Computed values

According to PBEsol+DMFT, NaTi2O4 (#44) has a largest persistent d-electron local moment in the paramagnet of 0.110 μB, a max. d-shell μ_inst of 1.278 μB and a quasiparticle mass enhancement factor m*/mb of 1.289.
According to PBEsol+DMFT, SrRu2Sn2 (#139) has a largest persistent d-electron local moment in the paramagnet of 0.096 μB, a max. d-shell μ_inst of 1.446 μB and a quasiparticle mass enhancement factor m*/mb of 1.160.
At the PBEsol+DMFT level, paramontroseite VO2 (Pnma) (-1.6% biaxial strain in the (010) plane) shows a largest persistent d-electron local moment in the paramagnet of 0.699 μB, a max. d-shell μ_inst of 1.586 μB and a quasiparticle mass enhancement factor m*/mb of 2.113.
According to PBEsol+DMFT, PdO2F5 (#1) has a largest persistent d-electron local moment in the paramagnet of 0.053 μB, a max. d-shell μ_inst of 1.023 μB and a quasiparticle mass enhancement factor m*/mb of 1.004.
At the PBEsol+DMFT level, MnGaAl3 (#74) (under biaxial strain of -0.75% in the (001) plane) shows a largest persistent d-electron local moment in the paramagnet of 0.543 μB, a max. d-shell μ_inst of 1.962 μB and a quasiparticle mass enhancement factor m*/mb of 1.482.
At the PBEsol+DMFT level, Ti3Pd3Ge2Si (#44) shows a largest persistent d-electron local moment in the paramagnet of 0.042 μB and a max. d-shell μ_inst of 1.606 μB.
According to PBEsol+DMFT, MnRu2In3 (P4/mmm) (on the lattice of MnCo2In3) has a largest persistent d-electron local moment in the paramagnet of 2.942 μB and a max. d-shell μ_inst of 3.226 μB.
According to PBEsol+DMFT, W2CrSe4Te2 (#156) (pressure: 8 GPa) has a largest persistent d-electron local moment in the paramagnet of 0.087 μB and a max. d-shell μ_inst of 2.056 μB.
At the PBEsol+DMFT level, tetrataenite (NiFe) (strained +1.12% in shear between [100] and [001]) shows a largest persistent d-electron local moment in the paramagnet of 2.066 μB and a max. d-shell μ_inst of 2.495 μB.
According to PBEsol+DMFT, ZrCoCu4 (#216) has a largest persistent d-electron local moment in the paramagnet of 0.741 μB, a max. d-shell μ_inst of 1.561 μB and a quasiparticle mass enhancement factor m*/mb of 1.579.
At the PBEsol+DMFT level, TaMoCo5Cu (P4/mmm) shows a largest persistent d-electron local moment in the paramagnet of 0.253 μB, a max. d-shell μ_inst of 1.764 μB and a quasiparticle mass enhancement factor m*/mb of 1.486.
According to PBEsol+DMFT, CoNiP (#129) (under biaxial strain of -3% in the (100) plane) has a largest persistent d-electron local moment in the paramagnet of 0.084 μB, a max. d-shell μ_inst of 1.372 μB and a quasiparticle mass enhancement factor m*/mb of 1.294.
According to PBEsol+DMFT, L12 PtNi3 (Pm-3m) has a largest persistent d-electron local moment in the paramagnet of 0.308 μB, a max. d-shell μ_inst of 1.053 μB and a quasiparticle mass enhancement factor m*/mb of 1.951.
According to PBEsol+DMFT, TiW2MoCo8 (#156) has a largest persistent d-electron local moment in the paramagnet of 0.409 μB, a max. d-shell μ_inst of 1.801 μB and a quasiparticle mass enhancement factor m*/mb of 1.474.
According to PBEsol+DMFT, Pd6FeAl2 (Fmmm) has a largest persistent d-electron local moment in the paramagnet of 2.870 μB and a max. d-shell μ_inst of 2.981 μB.
At the PBEsol+DMFT level, IrCo4Ni (#156) shows a largest persistent d-electron local moment in the paramagnet of 0.854 μB, a max. d-shell μ_inst of 1.644 μB and a quasiparticle mass enhancement factor m*/mb of 2.083.
According to PBEsol+DMFT, niobium monoxide (#221) (strained +6.75% in shear between [001] and [110]) has a largest persistent d-electron local moment in the paramagnet of 0.119 μB, a max. d-shell μ_inst of 1.588 μB and a quasiparticle mass enhancement factor m*/mb of 1.131.
At the PBEsol+DMFT level, La2MnO4 (#139) shows a largest persistent d-electron local moment in the paramagnet of 4.410 μB and a max. d-shell μ_inst of 4.479 μB.
According to PBEsol+DMFT, Ti4WCu3 (P4/mmm) has a largest persistent d-electron local moment in the paramagnet of 0.620 μB, a max. d-shell μ_inst of 1.753 μB and a quasiparticle mass enhancement factor m*/mb of 1.441.
According to PBEsol+DMFT, CrMnAl2 (#123) has a largest persistent d-electron local moment in the paramagnet of 2.338 μB and a max. d-shell μ_inst of 2.815 μB.
According to PBEsol+DMFT, CuGeF4 (#15) (pressure: 9 GPa) has a largest persistent d-electron local moment in the paramagnet of 0.966 μB and a max. d-shell μ_inst of 0.986 μB.
At the PBEsol+DMFT level, Hf5NbC3 (P31m) shows a largest persistent d-electron local moment in the paramagnet of 0.115 μB, a max. d-shell μ_inst of 1.696 μB and a quasiparticle mass enhancement factor m*/mb of 1.019.
At the PBEsol+DMFT level, Nb3Ru4Cu (#139) shows a largest persistent d-electron local moment in the paramagnet of 0.081 μB, a max. d-shell μ_inst of 1.704 μB and a quasiparticle mass enhancement factor m*/mb of 1.113.
At the PBEsol+DMFT level, HfTiZr2O2 (#1) shows a largest persistent d-electron local moment in the paramagnet of 0.088 μB, a max. d-shell μ_inst of 1.514 μB and a quasiparticle mass enhancement factor m*/mb of 1.074.